First-principles data

Within r²SCAN on r²SCAN+rVV10 geometries, intact adsorbed SiBr4 on amorphous HfO2 with 6.7 OH per nm² (coverage 0.84 per nm²) (remark: one small patch, and a learned potential made the glass; at best metastable, as a reacted form is lower) is found to have a change in vacuum level on adsorption (after minus before) of 1.49 eV.
Reacted Ti(NMe2)4 (split into C6H18N3Ti (on N and Si) and C2H6N (on Si)) on clean β-Si3N4(0001) surface (at a coverage of 0.67/nm²) was studied in r²SCAN on r²SCAN+rVV10 geometries (remark: the surface is metastable, as it has a lower form; other products may be lower), where its change in vacuum level on adsorption (after minus before) equals -1.35 eV.
Within r²SCAN on r²SCAN+rVV10 geometries, intact adsorbed aniline on bare (101) surface of anatase TiO2 (at a coverage of 0.86/nm²) is found to have a change in vacuum level on adsorption (after minus before) of -0.78 eV.
Within r²SCAN on r²SCAN+rVV10 geometries, the adsorbed product of the step O-H* + Cu(dmap)2 → O-Cu(dmap)* + Hdmap (dmap = 1-dimethylamino-2-propoxo) on α-cristobalite SiO2(101) with 4.9 single silanols per nm² (coverage 0.61 per nm²) (remark: the product may have lower forms) is found to have a change in vacuum level on adsorption (after minus before) of -1.02 eV.
Reacted SiH2(NEt2)2 (split into C4H12NSi (on Si) and C4H10N (on Si)) on clean Si(100)-p(2×2) with buckled dimers (at a coverage of 0.42/nm²) was studied in r²SCAN on r²SCAN+rVV10 geometries (remark: other products may be lower), where its change in vacuum level on adsorption (after minus before) equals -0.80 eV.